Simulation summary

Task: estimate the r2SCAN+rVV10 shifted to the HSE06 gap result for antimony selenide (P2$_{1}$/c).
Answer: refractive index along the b axis at 589 nm 3.82, refractive index at 589 nm in a direction 32° from the a axis 4.15 and n (λ = 589 nm, E at 14° to c) 4.43
When Sb2Se3 (amorphous) is measured, the refractive index is 3.66 (at 800 nm, ellipsometry).

Q: What does DFT-r2SCAN give for Ag5 Ga1 Zn4 (P4/mmm)?
A: The average volume of silver atoms by Bader partitioning is 17.9 Å³, the average volume of zinc atoms by Bader partitioning is 13.1 Å³ and the average volume of gallium atoms by Bader partitioning is 15.8 Å³.

Task: estimate the DFT-r2SCAN result for Al1 Au1 Y1 (Pnma).
Answer: unscreened Drude plasma energy 3.62 eV, minimum principal-axis bare plasma energy ħω_p,min 2.89 eV, lowest plasmon excitation energy 13.49 eV, −Re(ε)/Im(ε) at a wavelength of 633 nm 0.24, solar absorptance of an opaque sample 43 % and fraction of daylight transmitted by a 10-nm-thick film 32 %

Task: estimate the r2SCAN shifted to the HSE06 gap result for Ca2ScRuO6 (P21/c).
Answer: long-wavelength index of refraction 2.31, optical permittivity ε$_{opt}$ 5.32, index of refraction at 589 nm 2.48, long-wavelength birefringence 0.039, Δn at 589 nm 0.080 and energy at which direct absorption first reaches 1 per micrometre 2.78 eV